First-principles data

At the r2SCAN+rVV10 level, a surface Hf atom (bonded to 6 O, and to Cl of the adsorbate; 1.1 Å below the adsorbate-free surface's top heavy atom) beside the adsorbed product of the step O-H* + HfCl4 → O-HfCl3* + HCl on hydroxylated monoclinic HfO2(001), with 7.6 bridging OH per nm² (coverage 0.95 per nm²) (remark: the product may have lower forms) shows a shortest bond length Hf-O of 1.99 Å, a longest bond length Hf-O of 2.29 Å and a bond length Hf-Cl (to the adsorbate) of 2.87 Å. According to ωB97X-D3(BJ), gaseous ZrCl3(NH2)⁻ (doublet, anion of: amidotrichlorozirconium) has a zero-point energy of 0.728 eV, a lowest harmonic wavenumber of 39 cm-1 and a highest harmonic wavenumber of 3635 cm-1. At the r2SCAN+rVV10 level, ZnO, layered hexagonal, buckling suppressed by constraint, Mg dopant on 50% of cation sites (in-plane lattice fixed to that of wurtzite (0001) at +1% biaxial strain, one Zn₂₄Mg₂₄O₄₈ special quasirandom structure) shows a volume per cation site of 21.09 Å³, a c/a ratio of 1.381 and a mean in-plane stress (positive if tensile) of -18.0 GPa. According to ωB97X-D3(BJ), gaseous SiFBr2⁺ (singlet, cation of: dibromofluorosilyl radical) has a Hirshfeld charge on the Si atom of 0.67 e, a Hirshfeld charge on the F atom of -0.10 e and a Hirshfeld charge on each Br atom of 0.22 e. At the rev-vdW-DF2 level, the bond scission of adsorbed NCCN that gives CCN* and N* on iridium (111) (remark: this method missed its lab check) shows an activation barrier from the adsorbed reactant of 0.85 eV. At the optB88-vdW//r2SCAN+rVV10 level, the reaction [C4H9S]* + Mo(PhEt)2 → [C4H9S]Mo(PhEt)* + PhEt (Mo(PhEt)2 = bis(ethylbenzene)molybdenum) at a full inhibitor layer of butanethiol (bound by BuSH → C4H9S* + ½ H2; 5.9 per nm²), less one molecule per cell, on bare Mo(110) (1.54 nm² cell) (remark: not checked against measurements; from a constrained structure, not a true saddle; its electronic state is in doubt) shows an activation barrier (from the adsorbed state) of 5.42 eV. At the ωB97M-V/SMD//B3LYP-D4 level, the third transition state in the aqueous cleavage of the Si-O bond of Si(OH)3-OGa(OH)2(H2O) (a cluster model of a silicate of Ga) by water (3 further explicit waters, in pure water, associative path; at this point: Si-O breaks) shows a Si-O Wiberg bond order (bond to the leaving group) of 0.21, an intrinsic atomic orbital charge on the central Si of 1.90 e and an intrinsic atomic orbital charge on the leaving O of -0.85 e. At the r2SCAN+rVV10 level, AlMe2(OiPr) adsorbed on bare Si0.5Ge0.5(100), with buckled dimers (p(2×2)) (coverage 0.82 per nm², intact) (remark: this method missed its lab check; one random arrangement of the alloy; counts from the monomer, though the vapour can be largely dimers; at best metastable, as a reacted form is lower in r2SCAN+rVV10) shows an adsorption energy (negative if bound) of -2.63 eV.